First-principles data

crystal	symmetry	method	result
Mn₃Ir	#63	r²SCAN	states at Fermi level with spin-orbit coupling 0.46 per eV per atom; cohesive energy with spin-orbit coupling 4.37 eV/atom
Cs₃Ge₂I₇	#139	r²SCAN+rVV10	mean Bader basin volume (Cs) 41.3 Å³; mean Bader basin volume (Ge) 18.7 Å³; mean Bader basin volume (I) 49.9 Å³
V4NiPt5	P4/mmm	r²SCAN	electrons per atom (filled shells, V 3d) 3.9; band centre from the Fermi level (filled shells, V 3d) -1.95 eV; electrons per atom (filled shells, Ni 3d) 8.8; band centre from the Fermi level (filled shells, Ni 3d) -1.61 eV; electrons per atom (filled shells, Pt 5d) 8.9; band centre from the Fermi level (filled shells, Pt 5d) -4.29 eV
Cs3Ag2PdF9	P-3m1	r²SCAN	volume 17 Å³/atom
Mg₅Pd₆Si	#65	r²SCAN	resistivity times mean free path along worst axis 11.5 ×10⁻¹⁶ Ω m²
LiPbBrCl₂	#63	r²SCAN+rVV10	nearest neighbours (Li–Cl) 2.46 Å; nearest neighbours (Li–Br) 2.84 Å; nearest neighbours (Pb–Cl) 2.91 Å
ScFe2B2C	I4/mmm	r²SCAN	permittivity at 633 nm (ε1) -1.7; permittivity at 633 nm (ε2) 22
Ba₂Pd₆ZnBi	#12	r²SCAN	mean Bader basin volume (Ba) 27.3 Å³; mean Bader basin volume (Pd) 22.7 Å³; mean Bader basin volume (Zn) 15.7 Å³; mean Bader basin volume (Bi) 27.7 Å³